First-principles data

MACE-MPA-0 (machine-learned potential) run on HfAu2 (I4/mmm), neutral Hf vacancy, 27-atom cell, Hf-rich finished: defect formation enthalpy ΔHf = 1.79 eV
PET-OMat-S (machine-learned potential) run on Fe8 Ir1 (I4/mmm) finished: bulk modulus B0 = 143 GPa
HSE06 run on K1 Lu1 O2 (P6₃/mmc), neutral V_{Lu} defect, 32 atoms per supercell finished: theoretical largest eigenvalue gap in the neighborhood of the Fermi level = 4.030 eV, theoretical energy gap between occupied and unoccupied states = 0.000 eV, total spin magnetic moment of the cell = 3 μ_B, highest spin magnetic moment among all atomic sites = 0.439 μ_B
PBEsol run on stannous sulfide(1 1 0) (I4/m), film 11.8 angstroms in thickness finished: theoretical bandgap = 1.11 eV [experimental value: bulk SnS (Pnma): band gap = 1.1 eV]
N12 run on Ag1 Au1 (P3̄m1), neutral Arᵢ defect, 36-site supercell, μ_Au at the Au-rich limit (remark: doubtful: it includes the strain energy of another functional's geometry) finished: defect formation enthalpy ΔHf = 7.12 eV
LDA run on Ga1 Sc3(0001) (P6₃/mmc), film 9.8 angstroms in thickness finished: DOS near EF (about ±0.2 eV) = 1.654 states/eV per atom
r2SCAN run on Al3 Co3 Ga1 Ir1 (Pmmm) finished: bulk modulus B0 = 201 GPa
r2SCAN-L run on A15 Ti₃Ir (Pm3̄n), Zn_{Ti} defect, 8.33% Zn substitution finished: DOS near EF (about ±0.4 eV) = 1.177 states/eV per atom
optPBE-vdW run on Cu3 Ga8 Pd2(0 1 0) (Cmmm), film 6.1 angstroms in thickness (remark: doubtful) finished: DOS near EF (about ±0.2 eV) = 0.513 states/eV per atom
HSEsol run on N1 O9 V4 (P1), middle one of the dopant pairs (remark: doubtful) finished: theoretical largest eigenvalue gap in the neighborhood of the Fermi level = 1.518 eV
HSE12s run on Zr4RuRh (P4/mmm), neutral Zr-on-Rh antisite, 24-atom cell finished: DOS near EF (about ±0.4 eV) = 0.766 states/eV per atom
r2SCAN run on MgCN2 (Pnma), S substituting for N (site 2 of 2), 1 in 16 finished: ΔE_sub = 3.29 eV
HSE06 run on Mg1 Mo2 Si2(1 0 0) (P4/mbm), film 9.9 angstroms in thickness finished: DOS near EF (about ±0.2 eV) = 0.475 states/eV per atom
LAK run on Ge (P43212) finished: theoretical bandgap = 1.00 eV
r2SCAN run on Hf2 Mg1 Ni2(1 0 0) (P4/mbm), film 3.6 angstroms in thickness finished: specific surface energy = 2.02 J/m²
HSE06 run on GdVO4 (I41/amd), Lu substituting for Gd, 1 in 6 finished: theoretical largest eigenvalue gap in the neighborhood of the Fermi level = 4.554 eV, theoretical energy gap between occupied and unoccupied states = 4.554 eV, total spin magnetic moment of the cell = 35 μ_B, highest spin magnetic moment among all atomic sites = 6.947 μ_B
OFR2 run on Cr2 Ta1 W1 (Fm3̄m), vanadium substituting for Cr, 1 out of 16 (remark: doubtful: it includes the strain energy of another functional's geometry) finished: ΔE_sub = -0.07 eV
PBEsol run on Hf1 In2 (Cmmm) finished: ΔHf = -0.20 eV/atom
r2SCAN run on Cd1 Cu2 S4 Si1(1 0 0) (I4̄2m), film 8.1 angstroms in thickness finished: CBM depth below vacuum = 5.41 eV
PBEsol+DMFT run on ruthenium monoboride(0 1 0) (Immm), film 4.9 angstroms in thickness finished: maximum dynamically screened moment of a d shell in the paramagnetic state = 0.171 μ_B, max. instantaneous d moment = 1.555 μ_B, quasiparticle mass enhancement = 1.243
PBEsol run on Ga1 Rh1 Y1 (Pnma), neutral V_{Rh} defect, 24 atoms per supercell, pure elements as reference finished: defect formation enthalpy ΔHf = 1.94 eV
LDA run on Hf3 S2 Se5 Ta1 Te1 (Pm) (remark: doubtful: it includes the strain energy of another functional's geometry) finished: ΔHf = -1.19 eV/atom
r2SCAN run on Al2 In1 P2 Sb1 (Cm), Se_{P} defect (next to 2 Al and 2 In), 25% Se substitution finished: lattice parameter a = 13.51 angstrom, unit-cell edge length b = 4.212 angstrom, c = 5.918 angstrom, ⟨d⟩ from the doped site to its 4 NNs = 2.637 angstrom, atomic volume change ΔΩ/Ω0 = 3.055 %
MACE-MPA-0 (machine-learned potential) run on Cd2 Hg2 S1 Te3 (P3m1), neutral V_{Hg} defect (next to 3 S and 1 Te), 32 atoms per supercell, pure elements as reference finished: defect formation enthalpy ΔHf = 0.59 eV